First-principles data

1. TlSe-type In0.5Ga0.5Se (space group I4/mcm), Hg_Ga, substitution level 1/8: HSE06 density of states within about 0.4 eV of the Fermi level 0.190 states/eV per atom
2. hexagonal Ta2W3C5 (space group P-6m2), V_W^0 (site 2 of 2), 40-atom supercell: PBEsol density of states within about 0.4 eV of the Fermi level 0.438 states/eV per atom
3. tetragonal MoRu3Si2 (space group P4/mmm), Pt_Ru (13-fold site), substitution level 1/12: GAM density of states within about 0.4 eV of the Fermi level 0.414 states/eV per atom
4. trigonal Ta2Mo2S3Se5 (space group P3m1), V_Se^0 (site 1 of 5), 48-atom supercell: optB88-vdW density of states within about 0.4 eV of the Fermi level 0.435 states/eV per atom
5. monoclinic Sr3Ga2Al2 (space group C2/m): r²SCAN+rVV10 density of states within about 0.4 eV of the Fermi level 0.539 states/eV per atom
6. tetragonal Ba4ZnAl (space group P4/mmm): optB86b-vdW density of states within about 0.4 eV of the Fermi level 0.977 states/eV per atom
7. orthorhombic GeSi4C (space group Imm2), C_Si^0 (next to 1 Ge and 3 Si), 30-atom supercell: r2SCAN density of states within about 0.4 eV of the Fermi level 0.021 states/eV per atom
8. hexagonal LaRh6Si3Sb (space group P-6m2), Pb_Si, substitution level 1/9: HSEsol density of states within about 0.4 eV of the Fermi level 0.289 states/eV per atom
9. trigonal TaNbW2S8 (space group P3m1): optPBE-vdW density of states within about 0.4 eV of the Fermi level 0.350 states/eV per atom
10. fcc Fe (space group Fm-3m), Co substituting for Fe, 12.5% Co: PBEsol (remark: doubtful) density of states within about 0.4 eV of the Fermi level 1.523 states/eV per atom, spin polarisation near the Fermi level 3.77 %, net spin moment of the cell 3.052 μB, largest spin moment on one atom 1.584 μB
11. orthorhombic AlSi2O6 (space group C222), Al_Si^0, 36-atom supercell: PBEsol density of states within about 0.4 eV of the Fermi level 0.662 states/eV per atom
12. tetragonal Sr2Ni4SnAs3 (space group P-4m2), Ga_Sn, substitution level 1/4: PBEsol density of states within about 0.4 eV of the Fermi level 0.629 states/eV per atom
13. trigonal NbMo3SSe7 (space group P3m1), V_Mo^0 (site 2 of 3), 36-atom supercell: HSE06 density of states within about 0.4 eV of the Fermi level 0.293 states/eV per atom
14. cubic HfFe5 (space group F-43m), Sc_Hf, substitution level 1/4: HSE06 density of states within about 0.4 eV of the Fermi level 0.190 states/eV per atom, spin polarisation near the Fermi level 15.48 %, net spin moment of the cell 47.97 μB, largest spin moment on one atom 3.094 μB
15. cubic TiRhCoSn (space group F-43m): r²SCAN+rVV10 (remark: not the ground state) density of states within about 0.4 eV of the Fermi level 0.239 states/eV per atom, spin polarisation near the Fermi level 74.50 %, largest spin moment on one atom 1.640 μB
16. trigonal Y3Ag3Si2Ge (space group P31m): r2SCAN density of states within about 0.4 eV of the Fermi level 0.152 states/eV per atom
17. tetragonal MoPd4 (space group I4/m), H_i^0, 30-atom supercell: BEEF-vdW density of states within about 0.4 eV of the Fermi level 0.760 states/eV per atom
18. Ti4GaSiC2 (space group P-6m2), Hg substituting for Ga, 1 in 4: PBEsol density of states within about 0.4 eV of the Fermi level 0.388 states/eV per atom
19. BaIr4Si4 (space group I4/m): rev-vdW-DF2 density of states within about 0.4 eV of the Fermi level 0.277 states/eV per atom
20. orthorhombic ordered BaIn0.5Ga1.5 (space group Fmmm), In_Ga^0 (site 1 of 2), 24-atom supercell: r2SCAN density of states within about 0.4 eV of the Fermi level 0.544 states/eV per atom
21. cubic ZnAg (space group Fd-3m): optB88-vdW density of states within about 0.4 eV of the Fermi level 0.264 states/eV per atom
22. cubic manganese aluminum (MnAl) (space group Pm-3m), Fe_Mn, substitution level 1/16: r2SCAN density of states within about 0.4 eV of the Fermi level 0.549 states/eV per atom, spin polarisation near the Fermi level -39.16 %, net spin moment of the cell 50.19 μB, largest spin moment on one atom 3.401 μB
23. orthorhombic Cd3SnS2Se2 (space group Pmm2): HSE06 density of states within about 0.4 eV of the Fermi level 0.087 states/eV per atom
24. rhombohedral SrCa2Ga9 (space group R-3m): r2SCAN density of states within about 0.4 eV of the Fermi level 0.399 states/eV per atom, highest zone-centre vibration of the computed cell 208.3 cm⁻¹